Task: estimate the r2SCAN+rVV10 result for C7H5IO (P21/c).
Answer: cell volume per atom 12 Å³ per atom

Task: estimate the DFT-r2SCAN result for ScPd8Ga2 (C2/m).
Answer: cell volume per atom 15 Å³ per atom

Task: estimate the DFT-r2SCAN result for LaTa6Sn6 (P6/mmm).
Answer: cell volume per atom 21 Å³ per atom

Task: estimate the DFT-r2SCAN result for Ba2CrN3 (Cmce).
Answer: cell volume per atom 18 Å³ per atom

Q: What does DFT-r2SCAN give for Li4Ca5Pt4 (I4/m)?
A: The cell volume per atom is 21 Å³ per atom.

Task: estimate the DFT-r2SCAN result for La3NiPd (P21/m).
Answer: cell volume per atom 27 Å³ per atom

Q: What does DFT-r2SCAN give for YMg2Au4Al (R-3m)?
A: The cell volume per atom is 19 Å³ per atom.

Q: What does r2SCAN+rVV10 give for C7H7BO3 (C2/c)?
A: The cell volume per atom is 9 Å³ per atom.

Q: What does DFT-r2SCAN give for Am2Ti2O7 (Cmc21)?
A: The cell volume per atom is 12 Å³ per atom.

Task: estimate the DFT-r2SCAN result for Er2ZrS5 (Pnma).
Answer: cell volume per atom 20 Å³ per atom

Task: estimate the DFT-r2SCAN result for Y2Cu3Au (Fmmm).
Answer: cell volume per atom 19 Å³ per atom

Q: What does r2SCAN+rVV10 give for Rb2TbErSe4 (P2/m)?
A: The cell volume per atom is 30 Å³ per atom.